DFT results

formula & space group & case & theory & mean atomic volume [A^3/atom] \\
\hline
Pt8Cu3AgGa4 & Immm & - & PBEsol & 14.1 \\
InScPt2Ga2 & P-3m1 & - & PBEsol & 17.0 \\
MoIrCo5Al & Amm2 & - & r2SCAN & 11.6 \\
C4H7BrINO2 & Cc & - & HSE06 & 16.4 \\
TiNb2Al & P42/mmc & - & HSE06 & 17.0 \\
Rb2NbBr4I2 & I4/mmm & - & PET-OMat-S (machine-learned potential) & 39.1 \\
NbNiSi3 & Cmmm & - & PBEsol & 14.1 \\
Ti5C4N & Immm & +1.5% equibiaxial strain in (010) & PBEsol & 10.0 \\
MoGe & Pnma & - & r2SCAN & 16.1 \\
KBiZr2O6 & R3 & - & LAK & 14.7 \\
PbHgSSe & P2/m & - & r2SCAN & 25.2 \\
LaMoO4 & I41/a & - & PET-OMat-S (machine-learned potential) & 14.5 \\